compound	symmetry	case	functional	remark	c [Å]	atomic volume change ΔΩ/Ω0 [%]
Pb₂FeNbO₆	Pmm2	N_O center (next to 2 Nb), 8.33% N-doped	DFT-PBEsol	not the ground state; doubtful	4.018	-2.592